Ca5In2Sb [I4/mcm], 121Sb Mössbauer spectrum by r2SCAN => isomer shift against InSb (Sb) 0.99 mm/s, quadrupole coupling (Sb) 1.33 mm/s, field gradient Vzz (Sb) -3.04 ×10²¹ V/m², field gradient's asymmetry (Sb) 0.00